[DFT-PBEsol] LaZr2Pb (Cmcm): bulk modulus = 64 GPa
[SOGGA] NiPdSn4 (P4/mmm, No. 123), +0.75% uniaxial strain along [001]: volume = 21 Å³ per atom